PBE gives a (001)-oriented surface of cuprostibite (Cu2Sb) (film thickness 6.2 Å) a mean NN distance of 2.616 Å, a slab thickness d between the centres of the outermost atoms of 3.986 Å and a closest atom–atom distance of 2.508 Å.
PBEsol predicts that the (010) surface of Ta2WMoN4 (Cm) (4.6 Å film) has a mean NN distance of 1.986 Å, a slab thickness d between the centres of the outermost atoms of 3.462 Å and a closest atom–atom distance of 1.927 Å.
rev-vdW-DF2 predicts that an ultrathin sheet of SnBiSbTe4 (R3m, rhombohedral) (2-layer stack) has a mean NN distance of 3.098 Å, a thickness excluding van der Waals radii of 25.15 Å and a mean layer spacing of 13.95 Å.
PBE gives the zinc blende BP(110) surface (F-43m, cubic) (film thickness 6.4 Å) a mean NN distance of 1.916 Å, a slab thickness d between the centres of the outermost atoms of 5.099 Å and a closest atom–atom distance of 1.893 Å.